Simulation summary

vacancy on the Si site near the SiO2-on-4H-SiC(1-100) interface, 2.1 Å past interface 2 into 4H-SiC, position bonded to 4 carbon atoms by TASK (remark: one site in one model; a metastable level in HSE06; the defect moves or rebonds away from this site; includes a wider rearrangement of the stack; the same calculation in HSE06 missed its lab check) => transition level above valence band of 4H-SiC (0/-1) 1.86 eV